TiN(111), with a full layer of NH in the places of the next N, one impact of a neutral 25 eV Ar atom, normal incidence, trajectory passing 1.44 Å from a H atom 1.0 Å above the top and 1.54 Å from a H atom 1.0 Å above the top, slab at 0 K, depth measured down from the host's highest atom, negative above it by r²SCAN molecular dynamics (remark: one trajectory, not a mean) -> projectile kinetic energy at 1.2 fs 25.03 eV, projectile kinetic energy at 7.1 fs 24.99 eV, projectile kinetic energy at 13 fs 24.36 eV, projectile kinetic energy at 19 fs 21.74 eV, projectile kinetic energy at 26.6 fs 14.65 eV, projectile kinetic energy at 36.8 fs 3.32 eV
gaseous PtHMe(cod), name: (1,5-cyclooctadiene)hydrido(methyl)platinum by G0W0@ωB97X-D3(BJ)//ωB97X-D3(BJ) (remark: not checked against measurements) -> electron binding energy of occupied level 7, numbered downward from the highest with degenerate levels taken together 11.9 eV, electron binding energy of occupied level 8, numbered downward from the highest with degenerate levels taken together 12.8 eV, electron binding energy of occupied level 9, numbered downward from the highest with degenerate levels taken together 13.0 eV, electron binding energy of occupied level 10, numbered downward from the highest with degenerate levels taken together 13.4 eV, electron binding energy of occupied level 11, numbered downward from the highest with degenerate levels taken together 14.5 eV, electron binding energy of occupied level 12, numbered downward from the highest with degenerate levels taken together 14.8 eV
Ta(CH3)NCl2* dissociation into TaNCl2* + CH3* on the nitrogen-terminated (10-11) surface of ε-TaN by rev-vdW-DF2 (remark: this method puts whole depositions too far uphill) -> ΔE_rxn (species adsorbed separately) -0.52 eV
OsAl (Pm-3m, No. 221), Pd_{Al}, Δμ_i ≤ 0 and vacancy E_f ≥ 0 as the only bounds on the rich limits, no limits from other compounds by r2SCAN (remark: not checked against measurements) -> dissolution energy of Pd from bulk Pd (Os-rich) 1.38 eV, dissolution energy of Pd from bulk Pd (Al-rich) 2.27 eV